When Sr2Mg3CdAs4 [Cm] is calculated with HSE06 hybrid DFT, the calculated smallest direct band-gap energy Eg,dir is 1.84 eV.
We ran HSE06 hybrid DFT on LaAcAl2O6 [Pmma] and found that its calculated smallest direct band-gap energy Eg,dir is 5.17 eV and its calculated band gap in the presence of spin-orbit coupling is 5.05 eV.